Relaxed structures from a DFT study of Zn on Al's site next to interstitial H in Al2O3 (R-3c)

They can include metastable forms and reference structures, such as a clean host or a free molecule. Learned potentials proposed many of the starting structures, and made any amorphous part.

A periodic cell (Al75HO114Zn, charge +1, net moment 1 μB), relaxed in DD-r2SCAN (32.2% exact exchange):
191
Lattice="4.7188 10.8976 -4.2966 7.0782 -9.5354 -4.2966 -11.797 -1.3622 -4.2966" pbc="T T T"
O -0.723 -1.467 -11.812
O 1.641 0.105 -11.809
O -0.916 1.365 -11.808
Al 0.003 -0.002 -10.975
Al -0.017 -2.714 -10.498
Al -2.362 1.36 -10.495
Al 2.36 1.357 -10.492
O -1.643 -5.338 -9.665
O -3.806 -4.091 -9.667
O 0.867 -4.058 -9.656
O 3.097 -2.858 -9.656
O -1.649 -2.832 -9.668
O 0.726 -1.251 -9.665
O -3.996 -1.249 -9.67
O 5.454 -1.222 -9.676
O -1.446 0 -9.666
O 3.277 -0.005 -9.664
O -3.996 1.258 -9.66
O 0.722 1.25 -9.665
O 5.445 1.265 -9.669
O -1.639 2.835 -9.66
O 3.078 2.832 -9.66
O -3.803 4.087 -9.663
O 0.907 4.087 -9.661
O -1.637 5.338 -9.663
Al -4.708 -5.451 -8.823
Al -0.01 -5.444 -8.835
Al -2.361 -1.362 -8.835
Al 2.364 -1.376 -8.831
Al 7.088 -1.34 -8.836
Al -4.73 2.731 -8.838
Al -0.001 2.721 -8.839
Al 4.708 2.717 -8.819
Al -2.348 6.819 -8.84
Al -2.363 -4.085 -8.354
Al -4.721 -0.004 -8.36
Al 0.008 -0.009 -8.357
Al 4.722 -0.005 -8.357
Al 9.443 0.003 -8.352
Al -2.361 4.091 -8.36
Al 2.361 4.086 -8.354
Al -4.718 8.168 -8.353
Al -4.714 -8.171 -8.304
Al 2.355 -4.102 -8.337
O -0.906 6.836 -7.558
O -0.916 -9.534 -7.517
O -3.082 -8.29 -7.504
O -5.445 -6.702 -7.512
O -0.732 -6.701 -7.514
O -3.276 -5.452 -7.516
O 1.429 -5.459 -7.502
O 3.99 -4.258 -7.481
O -5.444 -4.203 -7.524
O -0.732 -4.196 -7.51
O -3.085 -2.613 -7.521
O 1.642 -2.623 -7.513
O 6.365 -2.621 -7.521
O -5.631 -1.364 -7.527
O -0.913 -1.365 -7.521
O 3.813 -1.378 -7.525
O 8.525 -1.355 -7.517
O -3.083 -0.11 -7.519
O 1.644 -0.119 -7.519
O 6.357 -0.112 -7.521
O -5.445 1.465 -7.515
O -0.717 1.47 -7.523
O 4.002 1.466 -7.518
O 8.713 1.479 -7.523
O -3.265 2.735 -7.487
O 1.451 2.719 -7.519
O 6.171 2.723 -7.522
O -5.463 3.968 -7.548
O -0.729 3.979 -7.498
O 3.993 3.97 -7.515
O 8.717 3.977 -7.517
O -3.08 5.545 -7.484
O -7.808 5.562 -7.524
O 1.643 5.563 -7.524
O -5.637 6.813 -7.517
O -3.079 8.069 -7.519
Al -7.08 -6.807 -6.678
Al -2.363 -6.814 -6.677
Al -4.723 -2.725 -6.692
Al 0.003 -2.723 -6.683
Al 4.722 -2.741 -6.695
Al 9.438 -2.72 -6.68
Al -2.351 1.348 -6.706
Al 2.372 1.346 -6.683
Al -7.096 1.351 -6.684
Al 7.078 1.358 -6.682
Al -4.764 5.444 -6.684
Al 4.718 5.443 -6.68
Al 0.016 5.486 -6.717
Al -2.356 9.552 -6.683
Al 2.229 -6.822 -6.614
Al 2.358 -9.545 -6.217
Al -4.718 -5.444 -6.203
Al -0.034 -5.431 -6.202
Al 4.683 -5.42 -6.182
Al -7.078 -1.364 -6.213
Al -2.359 -1.381 -6.215
Al 2.371 -1.374 -6.209
Al 7.08 -1.364 -6.206
Al -9.428 2.728 -6.203
Al -4.772 2.693 -6.228
Al 0.044 2.713 -6.235
Al 4.718 2.72 -6.203
Al 2.388 6.821 -6.211
Al 7.075 6.812 -6.2
Al -2.355 6.863 -6.229
O 3.09 -8.051 -5.397
O 5.623 -6.805 -5.384
O -1.649 -5.56 -5.366
O 3.058 -5.569 -5.355
O -8.708 -3.983 -5.363
O -3.992 -3.97 -5.38
O 0.72 -3.979 -5.365
O 5.467 -3.996 -5.392
O -6.162 -2.718 -5.384
O -1.441 -2.728 -5.371
O 3.283 -2.737 -5.369
O -8.712 -1.478 -5.369
O -3.995 -1.463 -5.377
O 0.735 -1.482 -5.37
O 5.445 -1.485 -5.375
O -6.357 0.11 -5.375
O -1.618 0.083 -5.378
O 3.092 0.099 -5.374
O -8.537 1.35 -5.367
O -3.786 1.378 -5.353
O 0.93 1.351 -5.372
O 5.635 1.36 -5.373
O -6.39 2.6 -5.374
O 3.084 2.606 -5.368
O -4.218 4.175 -5.383
O 0.726 4.198 -5.365
O 5.438 4.19 -5.378
O 3.275 5.443 -5.372
O -1.322 5.612 -5.413
O 0.781 6.741 -5.373
O 5.438 6.7 -5.372
O 3.094 8.296 -5.374
O 0.921 9.548 -5.374
O 0.884 -6.805 -5.349
O 7.812 -5.579 -5.349
O -1.555 2.546 -5.316
Zn -2.439 4.212 -5.009
Al 4.725 -8.174 -4.524
Al -2.362 -4.082 -4.536
Al 2.353 -4.081 -4.525
Al -9.429 -0.015 -4.518
Al -4.728 0.003 -4.539
Al 0.033 -0.017 -4.536
Al 4.726 -0.009 -4.54
Al 2.367 4.077 -4.531
Al 4.721 8.169 -4.529
Al -4.71 -2.709 -4.076
Al 0.001 -2.73 -4.058
Al 4.719 -2.724 -4.061
Al -2.315 1.27 -4.111
Al -7.095 1.364 -4.065
Al 2.371 1.353 -4.061
Al 4.706 5.449 -4.066
Al 0.056 5.518 -4.11
Al 2.358 -6.8 -4.023
H -0.898 3.406 -3.982
O 1.635 -5.336 -3.21
O -0.91 -4.089 -3.221
O 3.809 -4.09 -3.226
O -3.075 -2.828 -3.232
O 1.64 -2.836 -3.22
O -0.718 -1.253 -3.222
O 3.998 -1.257 -3.224
O -5.438 -1.242 -3.229
O -3.267 -0.005 -3.229
O 1.451 -0.005 -3.218
O 3.999 1.243 -3.225
O -5.458 1.254 -3.221
O -0.712 1.252 -3.206
O 1.649 2.815 -3.206
O -0.786 4.011 -3.225
O 3.8 4.081 -3.224
O 1.641 5.338 -3.22
O -3.107 2.686 -3.067
Al -2.356 -1.368 -2.383
Al 2.368 -1.367 -2.383
Al 0.08 2.65 -2.276
Al 0.001 -0.033 -1.904
O 0.921 -1.372 -1.07
O -1.634 -0.105 -1.072
O 0.721 1.441 -1.041

A periodic cell (Al75HO114Zn), relaxed in DD-r2SCAN (32.2% exact exchange):
191
Lattice="4.7188 10.8976 -4.2966 7.0782 -9.5354 -4.2966 -11.797 -1.3622 -4.2966" pbc="T T T"
O -0.724 -1.466 -11.813
O 1.643 0.105 -11.808
O -0.915 1.361 -11.804
Al 0.003 0.001 -10.973
Al -0.021 -2.709 -10.5
Al -2.363 1.36 -10.499
Al 2.362 1.36 -10.494
O -1.642 -5.335 -9.668
O -3.808 -4.092 -9.669
O 0.854 -4.047 -9.659
O -1.654 -2.828 -9.669
O 3.084 -2.84 -9.663
O -3.999 -1.25 -9.666
O 0.722 -1.245 -9.666
O 5.448 -1.232 -9.672
O -1.447 0 -9.664
O 3.274 -0.001 -9.664
O -3.998 1.256 -9.66
O 0.723 1.253 -9.667
O 5.44 1.257 -9.668
O -1.641 2.834 -9.664
O 3.081 2.834 -9.664
O -3.805 4.087 -9.665
O 0.911 4.087 -9.665
O -1.637 5.338 -9.665
Al -4.721 -5.457 -8.835
Al -0.004 -5.439 -8.834
Al -2.364 -1.359 -8.827
Al 2.361 -1.368 -8.828
Al 7.084 -1.341 -8.836
Al -4.73 2.732 -8.837
Al -0.004 2.722 -8.84
Al 4.718 2.725 -8.831
Al -2.352 6.814 -8.834
Al -2.365 -4.085 -8.354
Al -4.718 0.001 -8.356
Al 0.002 -0.005 -8.355
Al 4.718 -0.001 -8.356
Al 9.44 0.006 -8.354
Al -2.364 4.088 -8.352
Al 2.362 4.087 -8.359
Al -4.717 8.169 -8.354
Al -4.722 -8.172 -8.307
Al 2.351 -4.09 -8.344
O -5.469 3.973 -7.559
O -0.907 6.83 -7.55
O -0.912 -9.534 -7.517
O -3.081 -8.288 -7.505
O -5.443 -6.7 -7.508
O -0.731 -6.701 -7.52
O -3.277 -5.451 -7.519
O 1.429 -5.45 -7.511
O -5.446 -4.203 -7.528
O -0.735 -4.196 -7.511
O 3.973 -4.184 -7.474
O -3.086 -2.612 -7.52
O 1.633 -2.611 -7.513
O 6.366 -2.615 -7.522
O -5.631 -1.364 -7.524
O -0.916 -1.363 -7.518
O 3.809 -1.363 -7.517
O 8.525 -1.355 -7.517
O -3.083 -0.107 -7.514
O 1.639 -0.113 -7.518
O 6.356 -0.109 -7.519
O -5.45 1.469 -7.52
O -0.717 1.469 -7.528
O 3.998 1.47 -7.519
O 8.716 1.474 -7.513
O -3.269 2.733 -7.494
O 1.453 2.72 -7.522
O 6.162 2.723 -7.514
O -0.722 3.977 -7.516
O 3.993 3.974 -7.521
O 8.716 3.976 -7.515
O -7.812 5.564 -7.529
O -3.084 5.554 -7.5
O 1.64 5.563 -7.527
O -5.641 6.816 -7.522
O -3.08 8.067 -7.518
Al -7.083 -6.811 -6.679
Al -2.358 -6.809 -6.681
Al 2.351 -6.818 -6.678
Al -4.722 -2.726 -6.69
Al -0.003 -2.725 -6.682
Al 4.719 -2.736 -6.688
Al 9.437 -2.72 -6.682
Al -7.092 1.353 -6.682
Al -2.347 1.355 -6.667
Al 2.37 1.351 -6.682
Al 7.077 1.362 -6.681
Al -4.763 5.447 -6.69
Al 4.721 5.443 -6.688
Al 0.004 5.473 -6.711
Al -2.354 9.544 -6.682
Al 4.663 -5.472 -6.251
Al 2.359 -9.531 -6.206
Al -4.72 -5.447 -6.207
Al -0.002 -5.449 -6.208
Al -7.075 -1.363 -6.209
Al -2.36 -1.365 -6.204
Al 2.362 -1.37 -6.204
Al 7.08 -1.364 -6.208
Al -9.424 2.729 -6.205
Al -4.763 2.705 -6.226
Al 0.036 2.712 -6.24
Al 4.72 2.72 -6.209
Al -2.359 6.837 -6.215
Al 2.381 6.822 -6.216
Al 7.075 6.811 -6.206
O 0.906 -6.814 -5.369
O 5.65 -6.805 -5.363
O -1.638 -5.56 -5.371
O 3.066 -5.567 -5.355
O -8.711 -3.981 -5.367
O -3.993 -3.973 -5.381
O 0.721 -3.976 -5.368
O 5.458 -4.012 -5.406
O -6.163 -2.722 -5.381
O -1.445 -2.725 -5.371
O 3.276 -2.723 -5.355
O -8.71 -1.478 -5.367
O -3.998 -1.467 -5.373
O 0.724 -1.473 -5.367
O 5.446 -1.485 -5.373
O -6.353 0.109 -5.373
O -1.638 0.094 -5.36
O 3.091 0.103 -5.371
O -8.532 1.352 -5.368
O -3.798 1.381 -5.364
O 0.931 1.354 -5.372
O 5.632 1.359 -5.371
O -6.388 2.604 -5.378
O 3.086 2.609 -5.37
O -4.224 4.209 -5.419
O 0.734 4.197 -5.374
O 5.435 4.191 -5.381
O 3.273 5.445 -5.376
O -1.347 5.566 -5.405
O 0.769 6.737 -5.376
O 5.436 6.703 -5.378
O 3.09 8.294 -5.375
O 0.918 9.545 -5.371
O 3.071 -8.073 -5.349
O 7.823 -5.577 -5.348
O -1.539 2.546 -5.342
Zn -2.487 4.158 -4.826
Al 4.717 -8.167 -4.535
Al -2.359 -4.085 -4.541
Al 2.358 -4.089 -4.532
Al -9.424 -0.011 -4.517
Al -4.715 0.009 -4.533
Al 0 0.001 -4.533
Al 4.726 -0.009 -4.536
Al 2.366 4.078 -4.532
Al 4.719 8.171 -4.532
Al 2.357 -6.814 -4.056
Al -4.713 -2.71 -4.071
Al 0.003 -2.724 -4.06
Al 4.716 -2.731 -4.065
Al -7.082 1.367 -4.061
Al 2.367 1.35 -4.06
Al 0.047 5.519 -4.116
Al 4.704 5.451 -4.072
Al -2.362 1.38 -4.033
H -0.838 3.414 -3.995
O 1.636 -5.34 -3.218
O -0.911 -4.087 -3.225
O 3.808 -4.09 -3.223
O -3.076 -2.828 -3.232
O 1.638 -2.836 -3.219
O -0.72 -1.252 -3.218
O 4.001 -1.256 -3.222
O -5.44 -1.246 -3.225
O -3.273 0 -3.22
O 1.451 -0.006 -3.217
O 3.999 1.244 -3.223
O -5.447 1.252 -3.224
O -0.703 1.257 -3.198
O -3.082 2.791 -3.152
O 1.653 2.815 -3.204
O -0.753 4.016 -3.232
O 3.8 4.083 -3.226
O 1.642 5.342 -3.226
Al -2.362 -1.359 -2.388
Al 2.367 -1.367 -2.385
Al 0.082 2.65 -2.266
Al 0 -0.028 -1.907
O 0.919 -1.37 -1.071
O -1.635 -0.106 -1.07
O 0.732 1.438 -1.038

A periodic cell (Al75HO114Zn, charge +2, net moment 2 μB), relaxed in r2SCAN:
191
Lattice="4.7594 10.9914 -4.332 7.1392 -9.6175 -4.332 -11.8986 -1.3739 -4.332" pbc="T T T"
O -0.73 -1.481 -11.91
O 1.656 0.106 -11.911
O -0.921 1.376 -11.902
Al 0.007 -0.003 -11.07
Al -0.029 -2.732 -10.586
Al -2.38 1.369 -10.576
Al 2.381 1.372 -10.584
O 5.496 1.281 -9.752
O -1.665 -5.386 -9.748
O -3.84 -4.123 -9.744
O 0.872 -4.101 -9.746
O -1.665 -2.857 -9.746
O 3.119 -2.88 -9.73
O 0.731 -1.262 -9.748
O -4.026 -1.25 -9.745
O 5.501 -1.225 -9.749
O -1.458 0 -9.744
O 3.308 -0.001 -9.748
O -4.025 1.278 -9.73
O 0.732 1.257 -9.747
O -1.647 2.861 -9.746
O 3.104 2.859 -9.742
O -3.837 4.113 -9.747
O 0.908 4.12 -9.731
O -1.656 5.386 -9.749
Al -4.743 -5.502 -8.901
Al -0.03 -5.497 -8.907
Al -2.378 -1.374 -8.903
Al 2.382 -1.376 -8.913
Al 7.152 -1.35 -8.908
Al 0.007 2.731 -8.913
Al 4.751 2.748 -8.903
Al -4.784 2.752 -8.911
Al -2.362 6.887 -8.915
Al -2.378 4.121 -8.503
Al -4.747 -8.245 -8.382
Al -2.388 -4.118 -8.42
Al 2.335 -4.131 -8.445
Al -4.76 -0.002 -8.422
Al 0.006 -0.011 -8.427
Al 4.768 0.009 -8.426
Al 9.526 0.001 -8.422
Al 2.382 4.123 -8.421
Al -4.762 8.239 -8.423
O -0.926 -9.618 -7.583
O -3.107 -8.359 -7.569
O -5.487 -6.76 -7.578
O -0.737 -6.759 -7.576
O -3.304 -5.502 -7.578
O 1.435 -5.491 -7.572
O -5.482 -4.24 -7.577
O -0.741 -4.233 -7.575
O -3.112 -2.635 -7.58
O 1.647 -2.637 -7.588
O 6.42 -2.636 -7.578
O -5.684 -1.376 -7.588
O -0.922 -1.375 -7.581
O 3.849 -1.371 -7.582
O 8.598 -1.368 -7.577
O -3.112 -0.113 -7.577
O 1.659 -0.115 -7.587
O 6.415 -0.11 -7.577
O -5.487 1.485 -7.573
O -0.717 1.483 -7.587
O 4.04 1.487 -7.583
O 8.787 1.494 -7.585
O 1.459 2.746 -7.577
O 6.234 2.749 -7.594
O -5.507 3.999 -7.602
O 4.032 4.007 -7.58
O 8.791 4.011 -7.586
O -7.877 5.608 -7.585
O 1.657 5.609 -7.582
O -5.688 6.873 -7.581
O -0.923 6.89 -7.61
O -3.109 8.127 -7.575
O -3.262 2.778 -7.515
O -0.766 4.026 -7.533
O -3.107 5.557 -7.524
O 3.932 -4.176 -7.416
Al -7.137 -6.87 -6.767
Al 0.027 5.548 -6.758
Al -2.382 -6.874 -6.735
Al 2.266 -6.868 -6.71
Al 9.516 -2.752 -6.739
Al -4.76 -2.746 -6.744
Al -0.004 -2.748 -6.741
Al 4.813 -2.675 -6.712
Al -2.356 1.325 -6.744
Al -7.165 1.361 -6.743
Al 2.4 1.36 -6.742
Al 7.138 1.376 -6.737
Al -4.828 5.496 -6.75
Al 4.753 5.492 -6.737
Al -2.38 9.638 -6.744
Al 2.377 -9.638 -6.281
Al -4.752 -5.492 -6.251
Al -0.033 -5.479 -6.25
Al -7.136 -1.372 -6.26
Al -2.381 -1.397 -6.254
Al 2.368 -1.368 -6.28
Al -9.517 2.747 -6.255
Al -4.829 2.708 -6.253
Al 0.069 2.717 -6.267
Al 4.753 2.747 -6.254
Al -2.378 6.943 -6.259
Al 2.404 6.881 -6.256
Al 4.745 -5.506 -6.22
Al 7.167 -1.36 -6.25
Al 7.136 6.87 -6.244
Zn -2.42 4.154 -5.772
O 3.133 -8.13 -5.438
O 0.909 -6.862 -5.403
O 5.686 -6.872 -5.407
O -1.663 -5.609 -5.409
O 3.092 -5.605 -5.402
O 7.87 -5.624 -5.408
O -8.78 -4.026 -5.401
O -4.03 -4.006 -5.417
O 0.725 -4.014 -5.411
O 5.508 -4.023 -5.426
O -1.455 -2.755 -5.414
O 3.299 -2.776 -5.443
O -6.217 -2.741 -5.429
O -8.783 -1.498 -5.417
O -4.033 -1.48 -5.419
O 0.737 -1.494 -5.417
O 5.502 -1.49 -5.409
O -6.412 0.114 -5.422
O -1.647 0.081 -5.411
O 3.122 0.094 -5.423
O 0.946 1.348 -5.416
O -8.613 1.36 -5.417
O -3.823 1.393 -5.394
O 5.685 1.379 -5.417
O -1.541 2.538 -5.355
O -6.453 2.625 -5.415
O 3.105 2.629 -5.415
O -4.231 4.215 -5.393
O 0.715 4.236 -5.404
O 5.481 4.227 -5.422
O 3.298 5.49 -5.414
O -1.375 5.658 -5.417
O 0.769 6.79 -5.415
O 5.486 6.756 -5.415
O 3.116 8.364 -5.415
O 0.928 9.63 -5.417
Al 4.786 -8.253 -4.554
Al -2.383 -4.12 -4.572
Al 2.358 -4.129 -4.554
Al -9.512 -0.017 -4.565
Al -4.767 0 -4.582
Al 0.015 -0.016 -4.571
Al 4.765 0 -4.576
Al 2.376 4.115 -4.57
Al 4.758 8.24 -4.572
Al 2.375 -6.853 -4.06
Al -0.003 -2.752 -4.091
Al 4.784 -2.762 -4.068
Al -4.748 -2.735 -4.103
Al -2.363 1.326 -4.101
Al -7.158 1.373 -4.096
Al 2.384 1.361 -4.093
Al 0.022 5.546 -4.128
Al 4.737 5.495 -4.096
H -1.169 3.549 -4.01
O 3.839 -4.126 -3.256
O -3.104 -2.856 -3.254
O 1.66 -2.861 -3.255
O -5.491 -1.258 -3.258
O 4.027 -1.283 -3.266
O -3.305 -0.011 -3.254
O 4.03 1.25 -3.254
O 3.826 4.116 -3.252
O 1.65 -5.382 -3.236
O -0.918 -4.123 -3.246
O -0.724 -1.266 -3.247
O 1.461 -0.008 -3.246
O -5.506 1.262 -3.25
O -0.723 1.259 -3.23
O 1.651 2.843 -3.243
O -0.881 4.077 -3.228
O 1.638 5.38 -3.247
O -3.146 2.728 -3.069
Al -2.376 -1.379 -2.407
Al 2.386 -1.377 -2.407
Al 0.066 2.677 -2.324
Al 0.003 -0.03 -1.919
O 0.931 -1.388 -1.083
O -1.646 -0.111 -1.079
O 0.731 1.458 -1.059

A periodic cell (Al75HO114Zn, charge +2, net moment 2 μB), relaxed in HSEsol:
191
Lattice="4.73 10.9236 -4.3021 7.0951 -9.5581 -4.3021 -11.8251 -1.3654 -4.3021" pbc="T T T"
O -0.725 -1.473 -11.828
O 1.646 0.106 -11.827
O -0.917 1.366 -11.818
Al 0.007 -0.003 -10.992
Al -0.03 -2.715 -10.516
Al -2.364 1.359 -10.506
Al 2.366 1.363 -10.511
O -1.658 -5.352 -9.68
O -3.814 -4.096 -9.676
O 0.863 -4.078 -9.682
O 3.096 -2.866 -9.663
O -1.657 -2.84 -9.679
O 0.726 -1.254 -9.681
O -4 -1.238 -9.678
O 5.467 -1.215 -9.681
O -1.446 0.001 -9.675
O 3.29 -0.001 -9.681
O 0.727 1.248 -9.678
O -3.999 1.27 -9.663
O 5.463 1.274 -9.684
O -1.636 2.845 -9.681
O 3.083 2.843 -9.673
O -3.812 4.087 -9.684
O 0.903 4.096 -9.662
O -1.647 5.353 -9.684
Al 2.369 -1.365 -8.85
Al -2.349 6.845 -8.851
Al -4.71 -5.466 -8.835
Al -0.035 -5.465 -8.844
Al -2.362 -1.364 -8.841
Al 7.108 -1.342 -8.845
Al -4.756 2.736 -8.849
Al 0.007 2.714 -8.849
Al 4.721 2.732 -8.838
Al -2.364 4.097 -8.455
Al -2.373 -4.091 -8.363
Al 2.297 -4.103 -8.407
Al -4.73 -0.001 -8.365
Al 0.006 -0.011 -8.369
Al 4.74 0.011 -8.37
Al 9.466 0.001 -8.363
Al 2.367 4.098 -8.362
Al -4.733 8.189 -8.365
Al -4.718 -8.196 -8.324
O -0.921 6.846 -7.554
O -0.921 -9.559 -7.53
O -3.087 -8.309 -7.516
O -5.452 -6.716 -7.527
O -0.732 -6.716 -7.522
O -3.284 -5.467 -7.525
O 1.425 -5.456 -7.521
O -5.447 -4.214 -7.524
O -0.736 -4.208 -7.524
O -3.092 -2.617 -7.527
O 1.639 -2.623 -7.537
O 6.378 -2.618 -7.522
O -5.649 -1.365 -7.534
O -0.918 -1.367 -7.528
O 3.825 -1.361 -7.532
O 8.544 -1.359 -7.525
O -3.092 -0.115 -7.525
O 1.65 -0.117 -7.534
O 6.376 -0.11 -7.523
O -5.45 1.479 -7.52
O -0.713 1.477 -7.531
O 4.016 1.48 -7.53
O 8.733 1.487 -7.534
O 1.447 2.73 -7.524
O 6.193 2.734 -7.541
O -3.239 2.765 -7.462
O -5.471 3.971 -7.549
O -0.766 4.001 -7.477
O 4.007 3.981 -7.527
O 8.739 3.985 -7.537
O -3.087 5.522 -7.475
O -7.829 5.575 -7.533
O 1.646 5.575 -7.527
O -5.655 6.83 -7.529
O -3.09 8.075 -7.523
O 3.903 -4.155 -7.361
Al -7.093 -6.827 -6.723
Al -2.369 -6.832 -6.685
Al 2.238 -6.825 -6.657
Al -4.731 -2.728 -6.695
Al -0.003 -2.73 -6.693
Al 9.456 -2.735 -6.693
Al 4.788 -2.641 -6.653
Al -2.343 1.316 -6.698
Al -7.119 1.354 -6.696
Al 2.386 1.351 -6.694
Al 7.094 1.37 -6.691
Al -4.797 5.46 -6.706
Al 0.026 5.516 -6.704
Al 4.725 5.458 -6.69
Al -2.364 9.578 -6.697
Al 2.364 -9.574 -6.238
Al -4.723 -5.457 -6.208
Al -0.037 -5.442 -6.207
Al -7.093 -1.365 -6.217
Al -2.366 -1.391 -6.213
Al 2.359 -1.363 -6.235
Al 7.127 -1.349 -6.207
Al -9.46 2.73 -6.213
Al -4.799 2.695 -6.208
Al 0.068 2.698 -6.222
Al 4.725 2.731 -6.212
Al 2.388 6.837 -6.212
Al 7.09 6.829 -6.205
Al -2.363 6.9 -6.213
Al 4.733 -5.476 -6.148
Zn -2.4 4.123 -5.781
O 3.122 -8.062 -5.425
O 0.902 -6.815 -5.362
O 5.657 -6.835 -5.365
O -1.656 -5.575 -5.371
O 3.075 -5.566 -5.372
O 7.819 -5.59 -5.372
O -8.726 -4.001 -5.363
O -4.006 -3.98 -5.379
O 0.721 -3.987 -5.375
O 5.479 -3.993 -5.388
O 3.292 -2.766 -5.421
O -6.176 -2.724 -5.389
O -1.444 -2.738 -5.376
O -8.73 -1.49 -5.378
O -4.008 -1.472 -5.382
O 0.735 -1.489 -5.38
O 5.473 -1.476 -5.365
O -6.373 0.115 -5.385
O -1.632 0.079 -5.377
O 3.103 0.095 -5.384
O 0.942 1.338 -5.378
O -8.559 1.352 -5.379
O -3.793 1.386 -5.356
O 5.652 1.373 -5.378
O -6.415 2.609 -5.377
O 3.084 2.612 -5.378
O -4.196 4.19 -5.352
O 0.705 4.21 -5.365
O 5.446 4.203 -5.384
O 3.278 5.456 -5.377
O -1.375 5.62 -5.371
O 0.761 6.745 -5.376
O 5.451 6.712 -5.378
O 3.095 8.313 -5.378
O 0.923 9.573 -5.378
O -1.531 2.526 -5.303
Al -4.739 0 -4.55
Al 4.754 -8.206 -4.522
Al -2.369 -4.093 -4.538
Al 2.348 -4.097 -4.527
Al -9.453 -0.017 -4.532
Al 0.022 -0.021 -4.537
Al 4.736 0.004 -4.54
Al 2.36 4.091 -4.538
Al 4.728 8.188 -4.54
Al -4.721 -2.718 -4.074
Al -0.002 -2.737 -4.062
Al -2.339 1.295 -4.083
Al -7.115 1.363 -4.069
Al 2.37 1.353 -4.065
Al 0.014 5.507 -4.096
Al 4.709 5.461 -4.069
Al 2.362 -6.809 -4.033
Al 4.752 -2.74 -4.039
H -1.172 3.51 -3.996
O 1.641 -5.345 -3.217
O -0.915 -4.099 -3.224
O 3.815 -4.099 -3.236
O -3.085 -2.841 -3.23
O 1.652 -2.844 -3.233
O -0.718 -1.258 -3.225
O 4.005 -1.269 -3.239
O -5.457 -1.247 -3.235
O -3.284 -0.014 -3.234
O 1.452 -0.007 -3.222
O -0.717 1.247 -3.206
O 4.006 1.243 -3.231
O -5.472 1.254 -3.229
O 1.64 2.827 -3.222
O -0.896 4.046 -3.208
O 3.8 4.091 -3.229
O 1.624 5.344 -3.224
O -3.124 2.694 -3.034
Al -2.361 -1.373 -2.388
Al 2.372 -1.369 -2.389
Al 0.065 2.66 -2.309
Al 0.004 -0.031 -1.905
O 0.927 -1.38 -1.075
O -1.636 -0.113 -1.072
O 0.726 1.449 -1.05
